- interstitial F at the (211) twin boundary in θ-CuAl2, GB solute coverage = 1.36 atoms nm⁻²: RPBE (remark: not checked against measurements; may include another fault beside the boundary) segregation energy from the same sort of site in bulk CuAl2 (negative if bound) (most stable site) -0.38 eV